Simulation summary

Within PBEsol on HSE06 geometries, substitutional nickel on the titanium site in anatase (titanium(IV) oxide) (charge +1, spin 1/2, about Cs symmetry, nucleus: Ni with 6 O at 1.84 to 1.88 Å, part of the defect, 1.84 Å from the atom with the most spin) (remark: transition-metal guests' couplings missed their lab check; a lower, rearranged state exists) is found to have a ⁶¹Ni isotropic hyperfine coupling constant a_iso of 17.1 MHz and a ⁶¹Ni anisotropic hyperfine interaction constant b (A_∥ = a + 2b) of 9.50 MHz.